r2SCAN ΔSCF on r2SCAN+rVV10 geometries predicts that a Sn atom (bonded to 4 N) of gaseous tetrakis(dimethylamido)tin (Sn(NMe2)4) (isolated molecule) has a core-level Sn 3d5/2 binding-energy shift (relative to Sn bonded to 4 C in gaseous SnMe4) of 0.20 eV, an initial-state part of the Sn 3d5/2 shift (relative to Sn bonded to 4 C in gaseous SnMe4) of 0.43 eV and a final-state (screening) part of the Sn 3d5/2 shift (relative to Sn bonded to 4 C in gaseous SnMe4) of -0.23 eV.
ωB97M-V//ωB97X-D3(BJ) predicts that the gas-phase EI fragmentation SiFClBr + e⁻ → [SiClBr]⁺ + F + 2e⁻ (remark: not checked against measurements) has a thermochemical threshold energy at 0 K of 13.93 eV.
scalar-relativistic ωB97M-V gives the bromine–technetium neutral-atom pair in isolation (lowest potential curve found, separated-atom asymptote set to zero) (remark: not checked against measurements) an interaction energy (0.7 Å apart) of 716.4 eV, an interaction energy (0.8 Å apart) of 446.0 eV, an interaction energy (0.9 Å apart) of 284.0 eV, an interaction energy (1 Å apart) of 181.3 eV, an interaction energy (1.1 Å apart) of 115.7 eV and an interaction energy (1.2 Å apart) of 73.69 eV.
rev-vdW-DF2 gives CH2NC(ads) on the mixed Ni–Si termination of NiSi(010) (unit cell edges b < a < c) a net Bader charge on the adsorbate of -1.95 e, a work function change on adsorption (one adsorbate per 1.16 nm²) of -0.17 eV and a highest harmonic wavenumber of the adsorbate of 2998 cm-1.
transition-state theory on rev-vdW-DF2//r2SCAN+rVV10 predicts that the reaction Hf(OiPr)4 → Hf(OiPr)3* + OiPr* (Hf(OiPr)4 = tetraisopropoxohafnium) on amorphous Al2O3 surface with an OH density of 7.2 nm⁻² (2.22 nm² supercell, gas pressure 10 Pa) (remark: this method missed its lab check on sticking probabilities; a higher saddle may lie on the way; an unconfirmed saddle; includes a surface proton's move; one patch of a glass that a learned potential made; other bonds change too; the saddle may be that of another motion; the slab has a lower form; with estimated vibrations) has a log10 of the rate constant of the reaction from the adsorbed state in s⁻¹ (250 °C) of 11.2.
LDA on r2SCAN+rVV10 geometries predicts that a free-standing (111) film of 8 cation layers cut from polar orthorhombic (Pca21) Hf0.5Zr0.5O2 (polar axis c, Hf and Zr in alternate planes, in-plane lattice relaxed, with areas as cut, bare) (remark: not checked against measurements) has an energy of the crystal that it was cut from relative to the bulk monoclinic (P21/c) phase of 43.3 meV per cation and a vacuum level at the polarization's positive face minus that at its negative face of -3.01 eV.
ωB97M-V/SMD//B3LYP-D4 gives the aqueous cleavage of the Si-O bond of Si(OH)2F-OSi(OH)3 (a cluster model of SiO2) by H2F3⁻ (3 further explicit waters, etchant at 1 mol/L, associative path) (remark: this method missed its lab check) a Gibbs energy of the reactant complex relative to the separated reactants (25 °C) of 5.8 kJ/mol, a Gibbs energy of the first transition state relative to the separated reactants (Si-F forms and 2 H transfers, 25 °C) of 18.6 kJ/mol, a Gibbs energy of the first intermediate relative to the separated reactants (adduct, 25 °C) of -1.4 kJ/mol, a Gibbs energy of the second transition state relative to the separated reactants (H transfer, 25 °C) of 18.2 kJ/mol, a Gibbs energy of the second intermediate relative to the separated reactants (adduct, 25 °C) of 16.6 kJ/mol and a Gibbs energy of the third transition state relative to the separated reactants (Si-O breaks, 25 °C) of 20.2 kJ/mol.
rev-vdW-DF2 gives the reaction H2O* + Br* → HBr* + OH* on the Mo(110) surface (remark: this method missed its lab check) an activation barrier from the separately adsorbed reactants of 1.36 eV.
LAK on r2SCAN geometries gives an O atom (bonded to 4 Zn; 3.55 Å from the defect) at an O vacancy holding two H (charge +2; as one H on metal and a hydroxyl; the missing O was bonded to 4 Zn; nearest metals Zn at 2.0 Å, Zn at 2.3 Å, Zn at 2.3 Å, Zn at 2.3 Å and Zn at 3.5 Å) in amorphous In-Ga-Zn oxide (In:Ga:Zn = 1:1:4) (remark: such values missed their lab check; a learned potential made the glass) a quadrupole coupling C_Q of ¹⁷O of 0.67 MHz.
r2SCAN+rVV10 predicts that an isolated Cu adatom at the A-type step (square microfacet) of Rh(111) (remark: the slab's magnetism may be an artefact) has an energy at the step's foot relative to the terrace of -0.882 eV.
PBEsol (partly with r2SCAN force constants) + T-matrix and Boltzmann transport predicts that the point defect Hf_B in zincblende BP (F-43m) (defect charge +1, Hf in a relaxed off-site position, scattering by free carriers excluded, 1e20 defects per cm³) (remark: the same calculation in r2SCAN missed its lab check on dopants that give free carriers; from a small supercell, whose images affect the defect strongly) has a reduction of the lattice thermal conductivity at 300 K of 81 % and an added thermal resistivity at 300 K of 8.3 m K/kW.
scalar-relativistic CCSD(T) gives the sulfur–argon neutral-atom pair in isolation (lowest-lying state found, unrestricted orbitals) (remark: less sure, as one determinant describes the pair poorly; unlike r2SCAN's) a net number of unpaired spins (0.15 Å apart) of 0.00, a net number of unpaired spins (0.2 Å apart) of 0.00 and a net number of unpaired spins (0.25 Å apart) of 0.00.
ωB97X-D3(BJ) gives gaseous Sn(NEtMe)3⁺ (singlet, cation of: tris(ethylmethylamido)tin) (remark: the ion is at best metastable) a zero-point energy of 9.105 eV.
DFT (r2SCAN) predicts that Sc solute atom at the [001] symmetric tilt Σ5 (310) grain boundary in face-centred cubic Cu (one impurity atom per 0.81 nm²) (remark: this method missed its lab check) has a segregation energy from a substitutional site in bulk Cu (negative if bound) (most stable site) of -1.44 eV.
optB88-vdW//r2SCAN+rVV10 predicts that the reaction MeSH → CH3S* + H* (by C-H scission; MeSH = methanethiol) on clean Ru(0001) surface (1.01 nm² supercell) (remark: not checked against measurements) has a reaction energy (from the separated reactants to the adsorbed products, with the surface annealed) of -1.61 eV.
rev-vdW-DF2 predicts that Co(iPr-dad)2 adsorbed on Si-terminated CoSi2(111) precovered with 4.0 I per nm² (1.49 nm² cell, iPr-dad: 1,4-diisopropyl-1,4-diazabutadiene) (remark: this method missed its lab check on clean surfaces) has an adsorption energy (negative if bound) of -1.31 eV and a change in adsorption energy from the clean surface (positive if weaker) of 0.19 eV.